Calculated properties

compound & space group & case & functional & remark & result \\
\hline
PtS8Sn2Ti & P-3m1, trigonal & - & r²SCAN+D3(BJ) & - & unit-cell parameter a 3.572 Å; unit-cell parameter c 22.81 Å \\
CrLiSe2(11-20) slab & P-3m1, trigonal & 10.9 Å thick film & LDA+U & - & electron affinity (EA) 5.38 eV \\
BaTiV2O8 & P-3m1 & S substituting for O (1-fold site), 1 in 24 & PBEsol+DMFT & - & maximum long-time d-shell magnetic moment in the paramagnetic phase 0.000 μB; largest instantaneous d-electron local moment 1.534 μB \\
Hf2CrN3 & Immm & - & MACE-MPA-0 (machine-learned potential) & - & volume per atom 10.8 A^3/atom \\
Ba2MnSe6Ti & P-3m1, trigonal & - & PBEsol & - & calculated energy gap 0.00 eV \\
N2ScY & Cmmm, orthorhombic & C atom occupying a N lattice site (C_N) (site 4 of 4), 1-in-24 replacement & r2SCAN & - & calculated largest gap near E_F 0.278 eV; calculated ε(lowest unoccupied) − ε(highest occupied) 0.000 eV \\
ordered In3Se1.5S2.5 & R3m, rhombohedral & Al atom occupying an In lattice site (Al_In) (next to 4 S), 1-in-12 replacement & r²SCAN+SOC & doubtful: it includes the strain energy of another functional's geometry & energy of substitution -0.92 eV \\
HfPtSr(100) slab & P4/nmm, tetragonal & 9.3 Å thick film & LDA & - & electronic density of states near the Fermi level (within about 0.2 eV) 1.209 states/eV per atom \\